DFT results

A substitutional Sc impurity at the Zr site adjacent to the O vacancy in m-ZrO2 (charge +2, spin 1/2, on the O site with 3 Zr at a mean 2.09 Å, about C1 symmetry, nucleus: Zr with 7 O at 2.05 to 2.36 Å, 2.36 Å from the atom with the most spin) was studied in DD-PBE0 on HSE06 geometries (remark: the isotropic part lacks core polarization), where its b(⁹¹Zr) (axial hf coupling, A∥ = a + 2b) equals -0.70 MHz.
W on Hf's site next to a vacancy of Zr in HfZrO4 (Pc) (polar orthorhombic phase, Hf and Zr in alternate (001) planes, charge -1, spin 1/2, about C1 symmetry, nucleus: Zr with 7 O at 2.04 to 2.31 Å, 3.22 Å from the atom with the most spin) was studied in PBEsol on HSE06 geometries (remark: this charge is never the stable one; the isotropic part lacks core polarization), where its b(⁹¹Zr) (axial hf coupling, A∥ = a + 2b) equals -0.17 MHz.